Computed values

Au2PdIn in I-4m2 / GGA-PBEsol (remark: doubtful) / mean Fermi velocity 8.541 10⁵ m/s
RhPtZnGa in Pmmm / GGA-PBEsol (remark: doubtful) / mean Fermi velocity 5.826 10⁵ m/s
Au2CdZn in P4/mmm / GGA-PBEsol (remark: doubtful) / mean Fermi velocity 12.37 10⁵ m/s
Ni2GeSb in P-6m2 / HSE06 hybrid DFT / mean Fermi velocity 10.45 10⁵ m/s / shear modulus (Hill average) 56.69 GPa / Young's modulus (Hill average) 149.6 GPa / elastic constant C11 201.7 GPa / elastic constant C12 115.5 GPa / elastic constant C13 109.2 GPa
Y2NiMg in P4/mmm, on the lattice of Y2NiZn / DFT-LDA (remark: doubtful) / mean Fermi velocity 3.718 10⁵ m/s
hcp Ni in P63/mmc / r2SCAN meta-GGA (remark: doubtful) / mean Fermi velocity 2.548 10⁵ m/s
MgScZr in P3m1 / optPBE-vdW (remark: doubtful) / mean Fermi velocity 2.030 10⁵ m/s
Ba2SrNa in Cmm2, on the lattice of Ba2SrCa / GGA-PBEsol (remark: doubtful) / mean Fermi velocity 2.814 10⁵ m/s